At the HSE level, a (11-20)-oriented film of CuSrAs (thickness: approx. 8 Å, indexing: ordered cell, substitution: P for outermost As) shows a computed band gap of 0.9 eV.
At the r2SCAN-L level, the neutral Ge self-interstitial (Ge_i) in Zn4Rh2GeSi (P-6m2) (supercell size: 32 atoms) (remark: doubtful: the average over energy may be far from the value at the Fermi level itself, and can even change the other way) shows a density of states within about 0.4 eV of the Fermi level of 0.248 states/eV per atom.
According to MEAM (force field), the (100) surface plane of NiCo3Mn4 (I4/mmm) (slab thickness = 10.0 Å) has a surface energy of 1.6 J/m².
At the r²SCAN level, In6MgCa2 (P-3m1) shows an energy of formation of -0.4 eV per atom.
At the HSE level, Ag substituting for Cu in BaYCuNiO5 (P4mm) (1 in 4) (remark: doubtful: it includes the strain energy of another functional's geometry) shows a substitution energy of -2.7 eV.
When bulk Mo0.6W0.4Se2 (alloy, P63/mmc) is measured, the smallest direct gap is 1.55 eV (single crystal, 300 K, A exciton transition energy, exciton binding not added, piezoreflectance). At the HSE06+D3(BJ) level, an ultrathin sheet of Mo3W2Se10 (Cm) (1 ML) shows a computed smallest direct gap of 1.931 eV and a hole mass (harmonic mean over directions) of 0.471 m_e.
At the HSE level, Pb substituting for In in InAl2Sb3 (Cc) (1 in 6) shows a computed widest gap near the Fermi level of 0.613 eV and a computed gap between filled and empty levels of 0.000 eV.
At the OFR2 level, Ti4Fe3Pd (P4/mmm) shows a density of states within about 0.4 eV of the Fermi level of 0.773 states/eV per atom, a spin polarisation near the Fermi level of 17.94 % and a largest spin moment on one atom of 1.351 μB.
At the GGA-PBEsol level, a (001)-oriented film of Mn3P (t ≈ 9 Å, outermost Mn atoms replaced with V) (remark: doubtful) shows a density of states within about 0.2 eV of the Fermi level of 0.999 states/eV per atom, a spin polarisation near the Fermi level of 13.46 % and a largest spin moment on one atom of 2.132 μB.
According to r²SCAN, Hf5N4 (R-3m) has a volume of 13 Å³ per atom.
According to PET-MAD-S 1.6 (machine-learned potential), the (10-10) surface plane of In3AgRh2La3 (P-62m) (slab thickness = 19.6 Å) has a surface energy of 1.1 J/m².
According to GGA-PBEsol, AlSiS3 (P-31m) has an elastic constant C33 of 95.32 GPa, an elastic constant C44 of 36.51 GPa, a highest zone-centre vibration of the computed cell of 500.9 cm⁻¹, a Poisson's ratio (Hill average) of 0.237, a longitudinal speed of sound in a polycrystal of 6.981 km/s and a transverse speed of sound in a polycrystal of 4.100 km/s.
According to GGA-PBEsol, Cu substituting for Au in Pd3AuZn4 (P4/mmm) (1 in 4) has a substitution energy of 0.3 eV.
According to PBEsol+DMFT, a neutral Si vacancy (next to 1 Co, 3 Ni and 6 Si) in V2CoNi2Si4 (P3m1) (36-atom cell) has a largest lasting moment of a d shell in the paramagnet of 1.294 μB and a largest instantaneous moment of a d shell of 2.253 μB.
According to HSE, a (0001)-oriented film of Co2Ir2Ru (thickness: approx. 10 Å, indexing: ordered cell) (remark: doubtful) has a work function of 5.6 eV.
At the PET-OMat-S (machine-learned potential) level, Bi on the Ge site (Bi_Ge) (3-fold site) in Co2La3Ge4 (C2/m) (on 1 of 12 sublattice sites) shows a substitution energy of 0.8 eV.